ZnMo2O4 (space group No. 1)
functional: r²SCAN+U
electron mass (at 28° from b): 0.46 m_e
electron mass (at 5° from the normal to the bc plane): 0.48 m_e
electron mass (at 2° from [01−1]): 0.52 m_e